With r²SCAN, we obtain for ScNb13N(107) surface (P4/mmm, no. 123) a surface energy of 2.25 J m⁻².